- an O vacancy with 2 N in place of 2 O beside it near the interface of amorphous SiO2 on amorphous InGaZnO4 (model 2), 0.4 Å into the amorphous SiO2 from interface 1: hybrid DFT (HSE06) (remark: one site in one model) net magnetic moment (spin only) in charge state 0 0.00 μ_B
- interstitial H near the interface of SiO2 on Si(001) under 1.5% biaxial compression, 8.3 Å into the Si from interface 1, bonded to 2 Si at charge +1, bonded to 1 Si at charge -1: hybrid DFT (HSE06) (remark: one site in one model) net magnetic moment (spin only) in charge state 0 1 μ_B, minimum bond length at the H atom (H–Si bond), charge state 0 1.617 Å, q_IAO(H), charge state 0 -0.11 e, largest atomic Hirshfeld spin population, on Si, charge state 0 0.19 μ_B
- oxygen vacancy near the interface between nitrided SiO2 and the polar faces of 4H-SiC, defect 2.0 Å deep in amorphous SiO2 from interface no. 1, nitridated SiO2 on the Si face of (0001) 4H-SiC, at a site bound to 2 Si: hybrid DFT (HSE06) (remark: one site in one model) net magnetic moment (spin only) in charge state +2 0.00 μ_B, minimum Si–Si distance across the vacancy (q = +2) 4.51 Å
- free-standing single layer of 1T-PtSe2 with one adsorbed chlorine atom: hybrid DFT (HSE06) (remark: such sites, shapes and spins missed their lab check) total magnetic moment (spin only) in charge state +1 0.0 μ_B, d_min(Cl–Se) in charge state +1 2.17 Å, z(Cl) − z(outer atomic plane), charge state q = +1 2.03 Å, atomic charge of Cl by Bader partitioning, total charge +1 -0.29 e, total magnetic moment (spin only) in charge state 0 1 μ_B, d_min(Cl–Se) in charge state 0 2.35 Å